an m-Hf₀.₅Zr₀.₅O₂ (001) slab in vacuum (P21/c, 8 cation layers) (alternately stacked Hf and Zr planes, 2 F replacing one O at a coverage of 2 substitution(s) per 27 Å² cell on each face) was studied in r²SCAN+rVV10 (remark: not checked against measurements), where its interplanar spacing of cation planes 1 and 2, indexed from the surface with the higher vacuum energy level equals 2.635 angstrom, its interplanar spacing of cation planes 2 and 3, indexed from the surface with the higher vacuum energy level equals 2.596 angstrom, its interplanar spacing of cation planes 3 and 4, indexed from the surface with the higher vacuum energy level equals 2.599 angstrom, its interplanar spacing of cation planes 4 and 5, indexed from the surface with the higher vacuum energy level equals 2.599 angstrom, its interplanar spacing of cation planes 5 and 6, indexed from the surface with the higher vacuum energy level equals 2.598 angstrom and its interplanar spacing of cation planes 6 and 7, indexed from the surface with the higher vacuum energy level equals 2.594 angstrom. V_O with added N near the a-Al₂O₃/a-InGa₃Zn₂O₈ interface (z = 4.9 Å into amorphous InGa₃Zn₂O₈, with z = 0 at interface 1) was studied in HISS (remark: one site in one model; not checked against measurements), where its E_b(N) at constant q = +1 (vs. free N atom, E_b > 0 means bound) equals 3.11 eV, its E_b(N) at constant q = 0 (vs. free N atom, E_b > 0 means bound) equals 4.04 eV and its E_bind of N (isolated-atom reference, positive = stable against loss of the atom), E_F at the amorphous InGa₃Zn₂O₈ CBM equals 4.70 eV. Within PBEsol (partly with r²SCAN force constants) + T-matrix and Boltzmann transport, gallium-site aluminum in beta-Ga₂O₃ (tetrahedral Ga site, neutral, 1e20 defects/cm³, 300 K, relaxation-time approximation) (remark: the same calculation in r2SCAN missed its lab check) is found to have a phonon frequency at 50% cumulative lattice thermal conductivity of 2.2 THz and a phonon mean free path (MFP) at which cumulative κ reaches 50% of the total of 78 nm. Within RPBE//rev-vdW-DF2, the formation of 2 CH* from adsorbed C₂H₂ on the Si-terminated (011) facet of IrSi (axis lengths c > a > b) (remark: not checked against measurements) is found to have a ΔE of reaction with adsorbates at infinite separation of 1.53 eV. Within r²SCAN+rVV10, the etch step (*O)SiF3 + COF2(g) → *OCOF + SiF4(g) (COF2 breaking the last Si-O back bond; once the site has reacted with 2 HF) on α-cristobalite SiO₂(101) with a surface fluorine density of 4.9 nm⁻² (computational cell spanning 1.63 nm² in the surface plane) is found to have a length of the new oxygen–carbon bond in the reaction product of 1.33 angstrom. SnS-type monolayer SnS (biaxial strain ε = +4%, uniform polarization switching, fixed cell) was studied in r²SCAN (remark: not checked against measurements), where its switching energy barrier equals 235.14 meV per 4-atom cell. the Mg_Mo defect 3.1 Å beneath the Si-terminated surface of tetragonal MoSi₂(112) was studied in BEEF-vdW on rescaled rev-vdW-DF2 geometries (remark: the same calculation in rev-vdW-DF2 missed its lab check on pure metals; a host atom moved far off its site), where its Mg_Mo defect formation energy with chemical potentials from solid Mg and solid Mo equals 2.67 eV and its impurity segregation energy, E(this site) − E(same site type 5.0 Å deep) equals -0.35 eV. the gas-phase reaction Co(iPr-amd)2 + NH3 → Co(NH2)(iPr-amd) + HiPr-amd (iPr-amd: N,N'-diisopropylacetamidinato) was studied in transition-state theory on PBE0-D3(BJ) (remark: not checked against measurements; the saddle lies below the separated products; the reactants first form a complex; the barrier from the reactants' complex may be much higher), where its log10 of the pseudo-first-order rate constant in s⁻¹ at 100 Pa of co-reactant and 200 °C equals -0.8, its log10 of the pseudo-first-order rate constant in s⁻¹ at 100 Pa of co-reactant and 300 °C equals 1.1 and its log10 of the pseudo-first-order rate constant in s⁻¹ at 100 Pa of co-reactant and 400 °C equals 2.5. the gas-phase dissociative electron attachment e⁻ + AlCl2(OiPr) → AlCl(OiPr) + Cl⁻ was studied in CCSD(T)//ωB97X-D3(BJ) (remark: not checked against measurements), where its minimum energy thermochemically required for the reaction at 0 K equals 1.52 eV. substitutional point defect O_N in an unsupported h-BN monolayer was studied in HSE (remark: a lower bound, as the guest's own compounds aren't counted; not checked against measurements), where its neutral defect formation energy (B-rich, O from O₂ gas) equals -1.13 eV and its neutral defect formation energy (N-rich, O from O₂ gas) equals 1.54 eV. Within transition-state theory on ωB97M-V//r²SCAN+rVV10, tetrakis(dimethylamido)hafnium adsorbed on amorphous Si3N4 with 4.3 F and 4.3 NH per nm² (1.16 nm² cell, gas at 10 Pa) (remark: not checked against measurements; one patch of a glass that a learned potential made; the slab has a lower form) is found to have a log10 of the equilibrium site occupancy (fraction of sites) by the intact molecule at 250 °C, neglecting reactions of -4.5. Sb_6 on fully CH₃-terminated Si(111) (one CH₃ on each top Si atom) (no reaction with the surface) was studied in r²SCAN+rVV10 (remark: this method missed its lab check), where its energy of the heaped or upright form less the flat-lying form equals -1.95 eV. The reaction [C2H5S]* + Ru(tmm)(CO)3 → [C2H5S]Ru(tmm)(CO)2* + CO (Ru(tmm)(CO)3 = tricarbonyl(trimethylenemethane)ruthenium) at a full inhibitor layer of ethanethiol (bound by EtSH → C2H5S* + ½ H2; 5.0 per nm²) on bare TiN(100) (1.78 nm² cell, gas at 10 Pa) was studied in transition-state theory on r²SCAN+rVV10 (remark: not checked against measurements; an unconfirmed saddle; its electronic state is in doubt; other bonds change too; with estimated vibrations), where its Arrhenius E_a of the reaction from the adsorbed state at 250 °C equals 2.04 eV, its log10 of the pre-exponential factor for the reaction from the adsorbed state in s⁻¹ at 250 °C equals 11.3 and its log10 of the surface reaction rate constant relative to the adsorbed state, k in s⁻¹, T = 250 °C equals -8.4. Within ωB97M-V/SMD//B3LYP-D4, the aqueous cleavage of the Si-O bond of Si(OH)3-OPO(OH)2 (a cluster model of phosphosilicate glass) by HF (3 further explicit waters, etchant at 1 mol/L, associative path) (remark: this method missed its lab check) is found to have an in vacuo electronic energy contribution to the free energy of activation at 25 °C of 19.3 kJ mol⁻¹, an implicit-solvent correction to the activation free energy at 25 °C of 5.8 kJ mol⁻¹, a zero-point vibrational energy (ZPVE) contribution to the Gibbs energy of activation at 25 °C of 6.5 kJ mol⁻¹, a thermal enthalpy contribution to the Gibbs free energy of activation at 25 °C of -3.3 kJ mol⁻¹ and a −TΔS contribution to ΔG‡ at 25 °C of 5.9 kJ mol⁻¹. An In atom (bonded to 4 O and 1 H; to 5 O without the defect; 1.82 Å from the defect) at an O vacancy holding one H (charge +1; as H on metal; the missing O was bonded to 3 In and 1 Zn; nearest metals Zn at 1.9 Å, In at 2.2 Å, In at 2.3 Å, In at 2.7 Å and Zn at 3.6 Å) in a-InGaZnO (In:Ga:Zn = 1:1:2) was studied in LAK on r²SCAN geometries (remark: such values missed their lab check, which had only other elements; a learned potential made the glass; includes a lasting rearrangement of the glass), where its indium-115 quadrupolar coupling C_Q equals 296 MHz. Within r²SCAN on r²SCAN+rVV10 geometries, a t-ZrO₂ (101) slab in vacuum (P42/nmc, 6 cation layers) (indexed on a 3.6 × 3.6 × 5.2 Å cell, bare, doped with 1 Ti for Zr per 45 Å² cell, dopants in the middle layers) (remark: not checked against measurements) is found to have an E_sol vs. TiO₂ (rutile, consumed) and ZrO₂ (monoclinic, released) of 0.275 eV per Ti and a magnitude of the doping-induced change in the vacuum-level step of 0.02 eV. Within B2GP-PLYP-D3(BJ)//ωB97X-D3(BJ), ion-pair production in the gas phase (e + Ir(CO)₂ → CO⁺ + Ir(CO)⁻ + e) (remark: not checked against measurements; includes a large, rough spin-orbit shift) is found to have a minimum energy thermochemically required for the reaction at 0 K of 14.64 eV. the reaction H2* → 2 H* on Ir(111) precovered with 1.2 (MeCp) per nm² (1.61 nm² of surface per periodic cell) was studied in r²SCAN+rVV10//rev-vdW-DF2 (remark: not checked against measurements), where its ΔE of reaction with adsorbates at infinite separation equals -0.98 eV. gaseous IrCp(PF3) (name: (cyclopentadienyl)(trifluorophosphine)iridium) was studied in PBE0-D3(BJ)//ωB97X-D3(BJ) (remark: the singlet is spin-contaminated, so the true gap may differ much; a ground state's spin is unsure), where its singlet–triplet splitting ΔE_ST (singlet minus triplet, no ZPE) equals 0.11 eV. Vacancy-mediated hafnium diffusion in Ru (P6₃/mmc) (Ru-site substitutional–vacancy pair, vacancy also on the Ru site) was studied in RPBE on r²SCAN geometries (remark: not checked against measurements), where its 3D migration barrier equals 2.09 eV, its highest transition-state energy among the impurity hops, referenced to the ground-state impurity–vacancy complex equals 0.59 eV and its binding energy of the solute–vacancy pair (positive values mean binding) equals 0.35 eV. Vanadium hopping between interstitial positions in zinc blende Si₀.₅Ge₀.₅ (an ordered alloy, path: the lowest for long-range travel, charge +2) was studied in r²SCAN (remark: not checked against measurements), where its lowest eigenvalue of the saddle-point elastic dipole tensor relative to the orientation-averaged ground state (positive for lattice expansion) equals 2.3 eV, its middle principal value of the elastic dipole difference between the transition state and the orientational average of the ground state, positive for expansion equals 5.5 eV and its maximum eigenvalue of the elastic dipole difference P_saddle − ⟨P_gs⟩, with ⟨ ⟩ the average over orientations (positive = expansive) equals 6.0 eV. the perovskite modification of LaScO₃ (biaxially strained (111) film, ε = -2%, space group P21/c, pseudo-cubic frame with a ≤ b ≤ c) was studied in DFT-LDA (remark: the same calculation in r2SCAN+rVV10 missed its lab check; r2SCAN+rVV10 missed a lab check of how strain shifts anatase's soft mode), where its frequency of the soft mode polarized along a equals 153 cm⁻¹, its b-axis soft-mode frequency equals 174 cm⁻¹, its soft phonon frequency for polarization along c equals 174 cm⁻¹, its soft-mode fraction of the ionic dielectric constant along a equals 0.54, its soft-mode dielectric strength normalised to the sum over all polar phonons (E ∥ b) equals 0.27 and its relative weight of the soft mode in the phonon part of the permittivity (E ∥ c) equals 0.27. Within r²SCAN with a full core hole, an O atom (neighbours In at 2.14 Å (which has 5 O), In at 2.15 Å (6 O), In at 2.18 Å (6 O), Ga at 2.28 Å (5 O)) in a-InGaZnO (In:Ga:Zn = 2:1:2) (quenched structure 4, no defects, broadening of 1 eV, energy axis shifted so the ZnO peak matches experiment) (remark: such values missed their lab check; a learned potential made the glass) is found to have an onset energy of the oxygen K-edge NEXAFS spectrum at the 0.25 Mb level of 531.73 eV, an O K-edge absorption centroid position in the 528–548 eV window of 538.03 eV, an energy of the 1st of 4 peaks in the oxygen K-edge X-ray absorption spectrum of 533.2 eV, an O K-edge XAS peak position (peak 2 of 4) of 536.0 eV, a hν at O K-edge XAS peak 3 of 4 of 539.4 eV and an O K-edge NEXAFS peak position (4th of 4) of 546.1 eV. tetragonal P42/nmc ZrO₂ with Co substituting 3.12% of the cation sites and charge-compensating vacancies on 1.56% of the O sites (zero stress, one Zr₃₁CoO₆₃ special quasirandom structure (SQS)) was studied in HSE (remark: the same calculation in r2SCAN+rVV10 missed its lab check), where its mean static relative permittivity at constant strain equals 52.4, its lowest principal static dielectric constant at constant strain equals 19.2, its intermediate principal clamped static permittivity ε^S equals 66.5 and its greatest principal value of the static relative permittivity tensor at zero strain change equals 71.5.